Calculated properties

When P on the O site (PO) in potassium tantalate (Pm-3m) (site fraction 1/24) is calculated with DFT-r2SCAN, the average nearest-neighbor distance at the 2-coordinate dopant site is 2.414 Å and the change in average atomic volume is 7.745 %. We ran N12 on Ba3Ge2Si2 (Immm) and found that its electronic density of states near the Fermi level (within about 0.4 eV) is 0.625 states/eV per atom. When Sn substituting for In in LiCuIn2Se4 (I-42m) (1 in 8) is calculated with DFT-HSE06 (remark: doubtful: it includes the strain energy of another functional's geometry), the ΔE<sub>sub</sub> is 1.52 eV. When the (010) surface of TiTaO<sub>4</sub> (P2<sub>1</sub>/c) (t<sub>film</sub> = 9.4 Å) is calculated with HSE12s (remark: doubtful: it includes the strain energy of another functional's geometry), the surface formation energy is 1.23 J/m². When a neutral Si vacancy defect (VSi) in titanium monosilicide (Cmcm) (simulation box of 24 atoms) is calculated with DFT-PBEsol, the electronic density of states near the Fermi level (within about 0.4 eV) is 0.600 states/eV per atom. When the (110) surface of AuZnGe (F-43m) (8.6 Å film) is calculated with optPBE-vdW (remark: doubtful: it includes the strain energy of another functional's geometry), the surface formation energy is 0.81 J/m². When the (10-11) surface of MgCrO3 (R-3) (8.2 Å film) is calculated with DFT-r2SCAN, the EA is 4.42 eV. We ran DFT-HSE06 on WMoSiGe<sub>3</sub> (Amm2) and found that its electronic density of states near the Fermi level (within about 0.4 eV) is 0.104 states/eV per atom. When a neutral N vacancy defect (VN) (4-fold site) in YWN<sub>3</sub> (Cmcm) (30-atom cell, μ<sub>i</sub> = μ<sub>i</sub>(pure element)) is calculated with DFT-HSE06 (remark: doubtful: it includes the strain energy of another functional's geometry), the E<sub>form</sub> is 3.23 eV. When IrPb (Cmcm) is calculated with r2SCAN-L, the electronic density of states near the Fermi level (within about 0.4 eV) is 0.579 states/eV per atom. When Pt on the Rh site (PtRh) in CrRh<sub>3</sub> (Pm-3m) (16.7% Pt doping) is calculated with DFT-PBEsol, the electronic density of states near the Fermi level (within about 0.4 eV) is 0.993 states/eV per atom, the near-E<sub>F</sub> spin polarization is 39.04 %, the net spin magnetic moment per cell is 2.794 μB and the largest single-site spin moment (m<sub>max</sub>) is 1.891 μB. We ran DFT-HSE06 on LiNbO3-type magnesium titanate (R3c) and found that its theoretical width of the largest electronic gap close to E<sub>F</sub> is 5.039 eV and its theoretical energy of the lowest unoccupied state relative to the highest occupied state is 5.039 eV. In the lab, MgTiO3 (geikielite, R-3) shows a band gap of 3.7 eV. When the (001) surface of VMo2 (C2/m) (13.1 Å film) is calculated with DFT-HSE06, the theoretical E<sub>g</sub> is 0.00 eV. When the (11-20) surface of Mg<sub>4</sub>SeTe<sub>3</sub> (R3m) (t<sub>film</sub> = 6.7 Å) is calculated with DFT-PBEsol, the EA is 3.42 eV. When a neutral As vacancy defect (VAs) (site 4 of 6) in GaAl<sub>6</sub>As<sub>6</sub>Sb (Cm) (simulation box of 42 atoms) is calculated with DFT-r2SCAN, the theoretical width of the largest electronic gap close to E<sub>F</sub> is 0.261 eV and the theoretical energy of the lowest unoccupied state relative to the highest occupied state is 0.000 eV. We ran PBEsol+U on elpasolite K<sub>2</sub>NaCuF<sub>6</sub> (remark: not the ground state) and found that its magnetization M is 0.20 μB/atom.